| Formula | Space group | System | Theory | Result |
|---|---|---|---|---|
| Ba$_2$Al$_2$Se$_5$ (barium aluminum selenide) | Aea2 | - | r2SCAN meta-GGA | calculated direct gap E$_g$^dir 2.87 eV |
| ZnAl2B2ON4 | C2/m | - | r2SCAN meta-GGA | volume per atom 8.8 Å³/atom |
| CaNiScO$_4$ (calcium nickel scandium oxide) | P2$_1$/c | - | r²SCAN+U | site magnetic moment (max.) 1.04 μ_B; magnetization 0.00 T; energy by which FM order is favored over the best competing order -3 meV per magnetic atom |
| PtHfTeSe$_6$ | P1 | - | r2SCAN meta-GGA | calculated direct gap E$_g$^dir 0.48 eV |
| CaFe2N3 | Cmc21 | double counting: following, bands: pbesol, kelvin: 600 | PBEsol+DMFT at 600 K, paramagnetic | DMFT bandgap E$_g$ in the PM phase 0.0 eV; DMFT persistent local moment 3.53 μ_B; DMFT instantaneous local magnetic moment 3.73 μ_B |
| SiSe$_3$ | C2/m | - | r²SCAN+rVV10 | volume per atom 28.8 Å³/atom |
| MgTaSbO6 | Pna21 | - | r²SCAN+rVV10 | ρ 6.95 g/cm³; E$_{compound}$ − E$_{competing}$ phases 49 meV/atom; energy of cohesion 5.89 eV/atom |
| Au$_2$SbI | P$\bar{3}$ | - | r²SCAN+rVV10 | formation enthalpy -0.06 eV/atom |
| Tm$_2$CuO$_4$ (thulium copper oxide) | I4/mmm | - | r²SCAN+U | volume per atom 11.7 Å³/atom |
| Cu$_3$O$_2$(BO$_3$) | P2$_1$/c | - | r²SCAN+U | formation enthalpy -1.25 eV/atom |
| SrAl$_3$B (strontium aluminum boride) | P$\bar{1}$ | - | r2SCAN meta-GGA | volume per atom 20.1 Å³/atom |
| NiPd$_3$S (nickel palladium sulfide) | R$\bar{3}$c | - | r2SCAN meta-GGA | shear modulus G 39 GPa; E-modulus 107 GPa |
| Fe8Ge2Si9 | P-4c2 | - | r2SCAN meta-GGA | net magnetic moment μ 0.00 Bohr magnetons per atom |
| Nb$_2$V$_3$Ge (niobium vanadium germanide) | R$\bar{3}$m | (11$\bar{2}$0) face | DFT (PBEsol) | surface energy σ 2.51 J/m^2 |
| AuHfTiO5 | P21/c | - | r²SCAN+U | ρ 8.15 g/cm³; E$_{compound}$ − E$_{competing}$ phases 64 meV/atom |
| Ca$_4$As$_2$Te | I$\bar{4}$2d | - | r2SCAN meta-GGA | net magnetic moment μ 0.00 Bohr magnetons per atom |